ordered Cd0.2Hg0.2Zn0.6Te (Imm2) was studied in PBEsol (remark: doubtful), where its mean electronic dielectric constant ε_∞ equals 10.40, its average lattice thermal conductivity at 300 K equals 2.670 W m-1 K-1, its isotropic average of the lattice thermal conductivity tensor at 300 K in the absence of isotopic disorder equals 2.706 W m-1 K-1 and its directionally averaged long-wavelength refractive index equals 3.224.
Ti2AlAg (P4/mmm) was studied in HSE06 (remark: doubtful: a missing or small moment may come from starting with too little spin, or none), where its ΔE_f equals -0.12 eV/atom.
Within HSE06, ordered Mg0.5Hg0.25Zn0.25S (P3m1) (remark: without LO-TO splitting) is found to have a top zone-centre optical mode of 383 1/cm.
Within MACE-MPA-0 (machine-learned potential), SrNiSO6 (P312) is found to have a G_VRH of 46.70 GPa, an aggregate Young's modulus Y (VRH) of 121.5 GPa, a single-crystal elastic constant C11 of 232.3 GPa, a single-crystal elastic constant C12 of 93.52 GPa, a single-crystal elastic constant C13 of 43.93 GPa and a single-crystal elastic constant C33 of 138.4 GPa.
CsLaHgBr6 (P312) (at 1 GPa) was studied in LDA, where its calculated minimum vertical band gap equals 1.952 eV.
rhombohedral NiF3 (R-3c) was studied in WC, where its net magnetization equals 0.25 μB per atom.
Within PET-MAD-S 1.6 (machine-learned potential), AgZnSn (P6_3mc) is found to have a cell volume per atom of 22.7 Å^3/atom.
AuSbO4 (I-4) was studied in PET-MAD-S 1.6 (machine-learned potential), where its single-crystal elastic constant C44 equals 18.10 GPa, its Poisson's ratio ν_H in the Hill approximation equals 0.348, its isotropic aggregate V_P equals 3.067 km s⁻¹, its polycrystalline shear wave velocity equals 1.482 km s⁻¹ and its Debye characteristic temperature from elastic data equals 200.7 K.
MnTe2 (P-3m1) was studied in BEEF-vdW, where its electronic density of states near the Fermi level (within about 0.2 eV) equals 0.442 states/eV per atom, its average band velocity magnitude at E_F equals 5.281 10⁵ m/s, its degree of spin polarisation around E_F equals 61.18 %, its G_VRH equals 11.58 GPa, its aggregate Young's modulus Y (VRH) equals 30.40 GPa and its single-crystal elastic constant C11 equals 59.23 GPa.
AuPO4 (I-4) was studied in MACE-MPA-0 (machine-learned potential), where its cell volume per atom equals 13.5 Å^3/atom.
Within r²SCAN+rVV10, ordered InGaTe0.5S2.5 (Cm) is found to have an electron effective mass m* of 0.22 mₑ.
Within r²SCAN0, Nb3VS10 (Pm) is found to have a calculated minimum vertical band gap of 1.744 eV.